First-principles data

At the r2SCAN+rVV10 level, NbSCl3 in P2/c shows a mass per unit volume of 3.17 g/cm^3, an energy relative to competing phases of 17 meV atom⁻¹ and a cohesive energy of 4.19 eV atom⁻¹.
At the r²SCAN level, CsAl(SO4)2 in P-3m1 shows a mass per unit volume of 3.16 g/cm^3, an energy relative to competing phases of 31 meV atom⁻¹ and a cohesive energy of 4.75 eV atom⁻¹.
According to r²SCAN, SrPtAl2As in I4mm has a mass per unit volume of 6.66 g/cm^3, an energy relative to competing phases of 161 meV atom⁻¹, a cohesive energy of 4.49 eV atom⁻¹ and a D(E_F) of 0.28 per eV per atom.
According to r²SCAN, BBO in Imma has a mass per unit volume of 4.51 g/cm^3, an energy relative to competing phases of 66 meV atom⁻¹ and a cohesive energy of 6.52 eV atom⁻¹. When BaB2O4 (β, R3c) is measured, the density is 3.84 g/cm³ (single crystal).
At the r2SCAN+D4 level, PBrCl8 in Cm shows a mass per unit volume of 2.31 g/cm^3 and an energy relative to competing phases of 41 meV atom⁻¹.
According to r²SCAN, CeCr2B6 in Immm has a mass per unit volume of 6.19 g/cm^3, an energy relative to competing phases of -26 meV atom⁻¹, a cohesive energy of 5.93 eV atom⁻¹ and a D(E_F) of 0.32 per eV per atom.
According to r2SCAN+rVV10, GaIrSe2 in Pmc21 (spin polarisation off) has a mass per unit volume of 8.89 g/cm^3, a cohesive energy of 4.44 eV atom⁻¹ and a D(E_F) of 0.303 per eV per atom.
At the r²SCAN level, RbMnS2 in C2/c shows a mass per unit volume of 2.97 g/cm^3, an energy relative to competing phases of 38 meV atom⁻¹ and a cohesive energy of 3.62 eV atom⁻¹.
According to r²SCAN, NbMnP in Pnma has a mass per unit volume of 7.34 g/cm^3, an energy relative to competing phases of -68 meV atom⁻¹, a cohesive energy of 5.21 eV atom⁻¹ and a D(E_F) of 0.51 per eV per atom.
According to PBE, Mo9P in Pmm2 has a mass per unit volume of 9.54 g/cm^3, an energy relative to competing phases of 36 meV atom⁻¹, a cohesive energy of 6.14 eV atom⁻¹ and a D(E_F) of 0.62 per eV per atom.
At the r2SCAN+U level, KVMoF6 in P4/nmm shows a mass per unit volume of 3.53 g/cm^3 and an energy relative to competing phases of 35 meV atom⁻¹.
According to r2SCAN+rVV10, TaNbO3F4 in P21 has a mass per unit volume of 5.74 g/cm^3 and a cohesive energy of 6.22 eV atom⁻¹.
According to r2SCAN+rVV10, Mn6P2Se3 in R-3m has a mass per unit volume of 5.29 g/cm^3, an energy relative to competing phases of 37 meV atom⁻¹ and a cohesive energy of 4.01 eV atom⁻¹.
At the r2SCAN+rVV10 level, LiHfPtTl in F-43m shows a mass per unit volume of 14.20 g/cm^3, an energy relative to competing phases of 143 meV atom⁻¹ and a cohesive energy of 4.78 eV atom⁻¹.
At the r²SCAN level, ordered Cs0.75Na0.25Au in P4/mmm shows a mass per unit volume of 7.35 g/cm^3, an energy relative to competing phases of 56 meV atom⁻¹, a cohesive energy of 2.40 eV atom⁻¹ and a D(E_F) of 0.02 per eV per atom.
According to r²SCAN, MgRh2Sn in Fm-3m has a mass per unit volume of 9.34 g/cm^3, a cohesive energy of 4.63 eV atom⁻¹ and a D(E_F) of 0.40 per eV per atom.